Computed values

Cu2CdGeS4 (space group Aem2) by r²SCAN -> total energy with respect to the I-42m-ordered phase 24.16 meV atom⁻¹
CZGSe (Cu2ZnGeSe4) (space group C2) by HSE (remark: doubtful: it includes the strain energy of another functional's geometry) -> total energy with respect to the I-42m-ordered phase -5.582 meV atom⁻¹
Ag2CuSbSe4 (space group Pmm2) by HSE (remark: doubtful: it includes the strain energy of another functional's geometry) -> total energy with respect to the I-42m-ordered phase 126.0 meV atom⁻¹
NaCuIn2Se4 (space group Ama2) by HSE (remark: doubtful: it includes the strain energy of another functional's geometry) -> total energy with respect to the I-42m-ordered phase 47.10 meV atom⁻¹
Cu2HgGeTe4 (space group Ama2) by DFT-LDA (remark: doubtful: it includes the strain energy of another functional's geometry) -> total energy with respect to the I-42m-ordered phase 40.69 meV atom⁻¹
MgCdHg2Se4 (space group Pmm2) by PBEsol+D3 (remark: doubtful: it includes the strain energy of another functional's geometry) -> total energy with respect to the I-42m-ordered phase -0.872 meV atom⁻¹
Cd4AsSe2I (space group Aem2) by revTPSS (remark: doubtful: it includes the strain energy of another functional's geometry) -> total energy with respect to the I-42m-ordered phase 2.307 meV atom⁻¹
AgCd2GaO4 (space group C2) by r²SCAN -> total energy with respect to the I-42m-ordered phase 22.06 meV atom⁻¹
NaZn2AlSe4 (space group P1) by DFT-LDA (remark: doubtful: it includes the strain energy of another functional's geometry) -> total energy with respect to the I-42m-ordered phase 22.23 meV atom⁻¹
Ag3AlS4 (space group Pc) by HSE12s (remark: doubtful: it includes the strain energy of another functional's geometry) -> total energy with respect to the I-42m-ordered phase 4.813 meV atom⁻¹
In2CuMnS4 (space group Amm2) by MACE-MPA-0 (machine-learned potential) -> total energy with respect to the I-42m-ordered phase -0.578 meV atom⁻¹
ordered Ir3Sn0.5Ge0.5 (space group P4/nbm) by MS1 (remark: doubtful: it includes the strain energy of another functional's geometry) -> total energy with respect to the I-42m-ordered phase -8.490 meV atom⁻¹